Simulation summary

| compound | symmetry | system | functional | remark | specific surface energy [J m-2] | observed |
|---|---|---|---|---|---|---|
| Mo₃WSi₈ | Immm, #71 | (010) slab, thickness t = 7.9 Å | DFT (PBEsol) | doubtful: it includes the strain energy of another functional's geometry | 2.6 | - |
| C54 titanium disilicide | Fddd, #70 | (001) slab, thickness t = 10.7 Å | DFT (PBE) | - | 1.9 | - |
| fcc cobalt | - | (111) slab, thickness t = 10.0 Å | WC | doubtful: it includes the strain energy of another functional's geometry | 2.5 | Co (Fm-3m): mean surface energy = 2.282 J/m² (high temperature, near melting point) |
| ScInN₂ | P3m1, #156 | (112̄0) slab, thickness t = 5.3 Å | DFT (PBE) | - | 1.4 | - |
| TiWO5 | Pmn21 | (100) surface, 5.7 Å film | MACE-MPA-0 (machine-learned potential) | - | 0.6 | - |
| potassium thioantimonate | I4̄3m, #217 | (001) slab, thickness t = 19.2 Å | DFT (PBEsol) | - | 0.2 | - |
| TaNbN₂ | P6̄m2, #187 | (112̄0) slab, thickness t = 4.4 Å | DFT-LDA | doubtful: it includes the strain energy of another functional's geometry | 3.7 | - |
| LuRu₂Si₂ | I4/mmm, #139 | (100) slab, thickness t = 8.3 Å | r2SCAN meta-GGA | - | 2.4 | - |
| double hexagonal close-packed lanthanum | - | (0001) slab, thickness t = 9.1 Å | revPBE | doubtful: it includes the strain energy of another functional's geometry | 0.7 | - |
| NbWO₄ | Cmmm, #65 | (100) slab, thickness t = 3.5 Å | DFT-LDA | doubtful: it includes the strain energy of another functional's geometry | 1.8 | - |
| Be₂CdZnTe₃Se | Cm, #8 | (010) slab, thickness t = 10.3 Å | DFT (PBEsol) | - | 0.4 | - |
| CaZn₂Sb₂ | P3̄m1, #164 | (112̄0) slab, thickness t = 4.4 Å | DFT (PBEsol) | - | 0.5 | - |
| Pt₂SiGe | Pmc2₁, #26 | (010) slab, thickness t = 18.3 Å | PET-OMAD-S (machine-learned potential) | - | 1.9 | - |
| AuInSn | R-3m | (0001) surface, 15.3 Å film | r2SCAN meta-GGA | - | 0.4 | - |
| MoGaSi | P3₂12, #153 | (0001) slab, thickness t = 11.0 Å | PET-OMAD-S (machine-learned potential) | - | 2.2 | - |
| Ag₂GeS₃ | Cmc2₁, #36 | (010) slab, thickness t = 7.0 Å | DFT (PBE) | - | 0.2 | - |
| wurtzite aluminum phosphide | - | (101̄0) slab, thickness t = 6.7 Å | vdW-DF-cx | doubtful: it includes the strain energy of another functional's geometry | 1.0 | - |
| TaRe | Cmmm, #65 | (100) slab, thickness t = 7.9 Å | PET-OMat-S (machine-learned potential) | - | 3.4 | - |
| Zr₂TiN₃ | P3̄m1, #164 | (101̄0) slab, thickness t = 8.2 Å | DFT (PBEsol) | - | 2.9 | - |
| KC | Immm, #71 | (100) slab, thickness t = 4.7 Å | DFT (PBEsol) | - | 0.3 | - |
| Co₂NiSi₆ | Immm, #71 | (001) slab, thickness t = 11.2 Å | WC | doubtful: it includes the strain energy of another functional's geometry | 2.0 | - |
| tin disulfide | Fd3̄m, #227 | (001) slab, thickness t = 10.3 Å | DFT (PBEsol) | - | 0.4 | - |
| MgHgZn2O4 | P3m1 | (11-20) surface, 6.7 Å film | DFT (PBE) | - | 0.6 | - |
| HfVN₂ | P6̄m2, #187 | (112̄0) slab, thickness t = 8.9 Å | DFT (PBEsol) | - | 1.7 | - |
| PbSb2O6-type calcium metaantimonate | - | (112̄0) slab, thickness t = 8.0 Å | r2SCAN+D4 | doubtful: it includes the strain energy of another functional's geometry | 1.6 | - |
| Cr3Te4 | C2/m | (001) surface, 12.3 Å film | PET-OMat-S (machine-learned potential) | - | 0.8 | - |
| Ge₂N₂O | Cmc2₁, #36 | (010) slab, thickness t = 5.8 Å | RPBE | doubtful: it includes the strain energy of another functional's geometry | 1.3 | - |
| zinc blende cadmium sulfide | - | (110) slab, thickness t = 6.2 Å | DFT (PBE) | doubtful: it includes the strain energy of another functional's geometry | 0.4 | - |
| MgCdZn3S5 | R3m | (11-20) surface, 5.8 Å film | revPBE+D3(BJ) | doubtful: it includes the strain energy of another functional's geometry | 0.8 | - |
| L12 TiPt3 | Pm-3m | (111) surface, 9.0 Å film | optB88-vdW | doubtful: it includes the strain energy of another functional's geometry | 2.0 | - |
| TiW₆ | C2/m, #12 | (110) slab, thickness t = 13.0 Å | r2SCAN meta-GGA | doubtful: it includes the strain energy of another functional's geometry | 3.7 | - |
| α-Ta2C | P-3m1 | (10-10) surface, 5.4 Å film | PET-OMat-S (machine-learned potential) | - | 3.1 | - |